## Cl6KRb2Tl (#148)
WC results
remark: without LO-TO splitting
highest optical phonon frequency at Γ: 252 cm-1

## Al5As2Sb3 (#44)
LDA results
calculated band-gap energy: 0.8 eV

## PRu2SiY (#107)
HSE06 results
remark: without LO-TO splitting
highest optical phonon frequency at Γ: 432 cm-1

## CHfN3Nb3 (#107)
r²SCAN results
density of states within about 0.2 eV of the Fermi energy: 0.459 states/eV per atom